Computed values

vacuum-separated Hf0.5Zr0.5O2 (001) slab containing 6 cation planes and constructed from the non-centrosymmetric orthorhombic structure (space group Pca2_1), polar axis along c, alternating Hf and Zr planes, clean surfaces labeled by the as-cut polarization; r2SCAN on r2SCAN+rVV10 geometries (remark: not checked against measurements; the film left that phase as it relaxed, and what it became depends on the search); vacuum level at the polarization's positive face minus that at its negative face: 0.00 eV
free-standing slab model of the (101) surface of polar orthorhombic Pmn2_1 HfO2 containing 6 cation layers, 3.4 × 5.1 × 3.8 Å indexing cell, 2 H2O adsorbed per 26 Å² cell on both top and bottom faces, faces labelled by as-cut polarization; r2SCAN on r2SCAN+rVV10 geometries (remark: not checked against measurements; the film left that phase as it relaxed, and what it became depends on the search; sensitive to the arrangement of H); vacuum level at the polarization's positive face minus that at its negative face: 0.10 eV